Calculated properties

a-Ge20As19Se37S24 was studied in r2SCAN+rVV10 (remark: a learned potential made the glass; this method failed its lab check; its conductivities tend to be low), where its Allen-Feldman thermal conductivity at 300 K equals 0.159 W/mK and its 300 K thermal diffusivity equals 0.121 mm²/s.